Simulation summary

## the gas-phase reaction PH2(SH) → PH + H2S
transition-state theory on r2SCAN-D4//PBE0-D3(BJ) results
remark: not checked against measurements; the products need a change of spin
log10 of the high-pressure-limit unimolecular rate constant k∞ in s⁻¹ at 200 °C: -12.7
log10 of the high-pressure-limit unimolecular rate constant k∞ in s⁻¹ at 300 °C: -8.1
log10 of the high-pressure-limit unimolecular rate constant k∞ in s⁻¹ at 400 °C: -4.9

## gas-phase reaction Pb(OMe)4 → PbH(OMe)3 + HCHO
transition-state theory on ωB97M-V//PBE0-D3(BJ) results
remark: not checked against measurements
log10 of the high-pressure-limit unimolecular rate constant k∞ in s⁻¹ at 200 °C: -8.3
log10 of the high-pressure-limit unimolecular rate constant k∞ in s⁻¹ at 300 °C: -4.5
log10 of the high-pressure-limit unimolecular rate constant k∞ in s⁻¹ at 400 °C: -1.8

## the gas-phase reaction PH2(NHtBu) → PH2(NH2) + Me2C=CH2
transition-state theory on CCSD(T)//PBE0-D3(BJ) results
remark: not checked against measurements
log10 of the high-pressure-limit unimolecular rate constant k∞ in s⁻¹ at 200 °C: -19.1
log10 of the high-pressure-limit unimolecular rate constant k∞ in s⁻¹ at 300 °C: -13.3
log10 of the high-pressure-limit unimolecular rate constant k∞ in s⁻¹ at 400 °C: -9.2

## gas-phase reaction SiH2Cl2 → SiHCl + HCl
transition-state theory on ωB97M(2)//PBE0-D3(BJ) results
remark: not checked against measurements
log10 of the high-pressure-limit unimolecular rate constant k∞ in s⁻¹ at 200 °C: -19.4
log10 of the high-pressure-limit unimolecular rate constant k∞ in s⁻¹ at 300 °C: -13.5
log10 of the high-pressure-limit unimolecular rate constant k∞ in s⁻¹ at 400 °C: -9.3